{"compound": "amorphous InGaZn4O7 capped with amorphous Al2O3", "system": "O atom (bonded to 1 Si at 1.65 Å, 1 Ga at 1.90 Å and 1 Zn at 2.17 Å; bonded to the added Si; 3.9 Å into the amorphous InGaZn4O7 from the interface) at Si on Zn's site with added H (charge +1; 2.6 Å into the amorphous InGaZn4O7 from the interface) in a stack", "method": "HSE06", "remark": "one small model of the interface; includes a wider rearrangement of the stack", "ground-state IAO charge of O [e]": -0.97}